First-principles data

## Mg adatom defect in free-standing monolayer h-BN
HSE06 hybrid DFT results
remark: lacks dispersion, which matters here; not checked against measurements
binding energy of the free neutral atom to the sheet (positive if bound): 0.02 eV

## GaMe3 adsorbed on fluorinated monoclinic HfO2(-111), with 18.3 F per nm², coverage 0.76 per nm², intact
RPBE-D3//r2SCAN+rVV10 results
remark: not checked against measurements; the surface is metastable, as it has a lower form
adsorption energy, defined as E(adsorbate/surface) − E(surface) − E(free adsorbate): -0.44 eV

## a-InGaZnO4, In atom (bonded to 5 O at 2.06 to 2.24 Å), defect-free, quenched sample 5
LAK on r2SCAN geometries results
remark: such values missed their lab check, which had only other elements; a learned potential made the glass
¹¹⁵In quadrupolar coupling constant C_Q: 314 MHz

## reaction Ru(EtCp)* + O* → Ru* + cyclo[C(CH2CH3)(O)CHCHCHCH]* on Ru(0001)
r2SCAN+rVV10//rev-vdW-DF2 results
remark: this method puts whole depositions too far uphill
ΔE_r (each adsorbed species calculated separately): 1.60 eV